formula, space group, method, result
tau4-FeAl₃Si₂, "Pbcn, no. 60", r2SCAN, DOS at EF 0.29 per eV per atom
cesium potassium copper bromide Cs₂KCu₂Br₆, "C2/m, no. 12", r2SCAN+U+rVV10, magnetization M 0.1 μ_B/atom